Crystal; Symmetry; Case; Method; Remark; Result
gamma-Ca2SiO4; Pnma; O vacancy, site 8d at 0.16 0.56 0.3; DD-RSH-CAM; further charges may be stable; "(0/2+) CTL above the VBM 5.02 eV; (0/2+) CTL below the CBM 3.16 eV"
SrZr4(PO4)6; R-3; Cl on O's site, site 18f at 0.06 0.22 0.4; hybrid DFT (HSE06); -; "(-/+) CTL above the VBM 4.36 eV; (-/+) CTL below the CBM 2.06 eV"
powellite (MoCaO4); -; substitutional La on the Ca site; hybrid DFT (HSE06); further charges may be stable; "(0/+) CTL above the VBM 4.39 eV; donor ionization energy (0/+) 0.67 eV"
wurtzite AlN; P63mc; Ge on Al's site next to Ti on Al's site; PBE0; -; "(+/2+) CTL above the VBM 3.27 eV; (-/+) CTL above the VBM 4.80 eV; (2-/-) CTL above the VBM 5.89 eV"
orthorhombic AlLi3F6; -; substitutional Mg on the Al site; hybrid DFT (HSE06); further charges may be stable; "acceptor ionization energy (-/0) 1.11 eV; (-/0) CTL below the CBM 9.59 eV"
PtP2S6; C2; Cl on S's site, site 4c at 0.24 -0.0 0.76; DD-RSH-CAM; -; "(0/+) CTL above the VBM 0.61 eV; donor ionization energy (0/+) 1.48 eV; acceptor ionization energy (-/0) 1.78 eV; (-/0) CTL below the CBM 0.31 eV"
bixbyite Y2O3; -; interstitial Mg atom; hybrid DFT (HSE06); further charges may be stable; "(+/2+) CTL above the VBM 4.74 eV; (+/2+) CTL below the CBM 0.91 eV; (0/+) CTL above the VBM 5.20 eV; donor ionization energy (0/+) 0.46 eV"
corundum-type Ta2Mg4O9; P-3c1, #165; interstitial O; hybrid DFT (HSE06); -; "(2-/0) CTL above the VBM 3.17 eV; (2-/0) CTL below the CBM 2.87 eV"